Calculated properties

According to r2SCAN+rVV10, rhombohedral Pb3Sb8 (#166) has a shear modulus of 25 GPa and a Young's modulus of 62 GPa.

At the DFT (r2SCAN) level, orthorhombic Fe3Ir5 (#65) shows a shear modulus of 140 GPa and a Young's modulus of 359 GPa.

According to DFT-LDA, tetragonal Zr3SiO8 (#121) has a shear modulus of 53 GPa and a Young's modulus of 147 GPa.

At the DFT (r2SCAN) level, monoclinic CaNb4O8 (#8) shows a shear modulus of 98 GPa and a Young's modulus of 249 GPa.

At the DFT (r2SCAN) level, trigonal Tl2PtF6 (#164) shows a shear modulus of 11.3 GPa and a Young's modulus of 30.4 GPa.

At the DFT (r2SCAN) level, monoclinic NaTl5Pb5 (#8) shows a shear modulus of 8 GPa and a Young's modulus of 22 GPa.

According to r2SCAN+rVV10, Ga3Te4 (P-43m) has a shear modulus of 6 GPa and a Young's modulus of 17 GPa.

According to DFT (r2SCAN), orthorhombic Sr7Pb3N2 (#53) has a shear modulus of 27 GPa and a Young's modulus of 65 GPa.

At the DFT (r2SCAN) level, orthorhombic Er2CuS (#63) shows a shear modulus of 44 GPa and a Young's modulus of 113 GPa.

At the DFT (r2SCAN) level, GdCrB4 (Pbam) shows a shear modulus of 206 GPa and a Young's modulus of 460 GPa.

According to DFT (r2SCAN), AgIn2AsTe2 (I-4m2) has a shear modulus of 17 GPa and a Young's modulus of 46 GPa.

At the r2SCAN+U level, monoclinic Mg2FeTa2O8 (#15) shows a shear modulus of 65 GPa and a Young's modulus of 171 GPa.

At the DFT (r2SCAN) level, monoclinic Ba7Au5 (#12) shows a shear modulus of 10 GPa and a Young's modulus of 25 GPa.

At the DFT (r2SCAN) level, cubic actinium phosphide (AcP) (#225) shows a shear modulus of 44.4 GPa and a Young's modulus of 110 GPa.

According to DFT (r2SCAN), skutterudite Sn3Ir2S3 (R-3) has a shear modulus of 67 GPa and a Young's modulus of 168 GPa.

At the DFT (r2SCAN) level, PrZn2Ga2 (I4/mmm) shows a shear modulus of 53 GPa and a Young's modulus of 132 GPa.

At the r2SCAN+rVV10 level, tetragonal Sc5SbTe4 (#87) shows a shear modulus of 35 GPa and a Young's modulus of 90 GPa.

At the DFT (r2SCAN) level, tetragonal W2Si (#140) shows a shear modulus of 147 GPa and a Young's modulus of 378 GPa.

At the r2SCAN+rVV10 level, RbAs (P212121) shows a shear modulus of 8 GPa and a Young's modulus of 22 GPa.

At the DFT (r2SCAN) level, monoclinic PbCu2O2 (#15) shows a shear modulus of 20 GPa and a Young's modulus of 53 GPa.

According to DFT (r2SCAN), orthorhombic NaPbF3 (#62) has a shear modulus of 21 GPa and a Young's modulus of 56 GPa.

At the DFT (r2SCAN) level, monoclinic Sr9Cu2Zn4O14 (#12) shows a shear modulus of 43 GPa and a Young's modulus of 112 GPa.

According to DFT (r2SCAN), monoclinic Ti3SnO8 (#3) has a shear modulus of 92 GPa and a Young's modulus of 242 GPa.

According to r2SCAN+U, orthorhombic UMoO5 (#54) has a shear modulus of 69 GPa and a Young's modulus of 181 GPa.